DFT results

With transition-state theory on rev-vdW-DF2//r²SCAN+rVV10 (no better than guessing on published processes), we obtain for the initial uptake of MoOF4 after the inhibitor acetylacetone (enol) (100 Pa; a layer with a one-molecule gap in each cell wherever it stays) on bare Mo(110) versus amorphous SiO2 with 4.1 OH per nm² (precursor at 10 Pa) (remark: this method missed its lab check on sticking probabilities; first steps on ideal surfaces, not a film's selectivity; one patch of a glass that a learned potential made; the limits are for a further step that takes 1 s or no time; the slab has a lower form; this approach missed its lab check on selectivity; uptake on Mo(110) may be too high) a lower limit of the common logarithm of the Mo(110)-to-SiO₂ uptake-rate ratio at 550 °C of 0.5 and an upper limit of the common logarithm of the uptake rate on Mo(110) divided by that on SiO₂, 550 °C of 2.1.